DFT results

Within HSE06, O-vacancy defect near the interface between GeO2 and Ge(111) (0.6 Å into the amorphous GeO2 from interface 1, at a site bonded to 2 Ge) (remark: one site in one model; one charge is only metastable; this method missed its lab check) is found to have an optical (vertical) transition level ε_opt(-1→0) above the valence band edge of Ge of 0.65 eV, a relaxation energy after the vertical transition from charge -1 to 0 of 0.40 eV and a mass-weighted atomic displacement on charge capture or emission, ΔQ (0/-1) of 7.5 amu^½ Å.